DFT results

Zn5Hg2SeTe6 (space group Imm2) was studied in PBE+D4, where its hole mass (harmonic mean over directions) equals 0.354 m_e.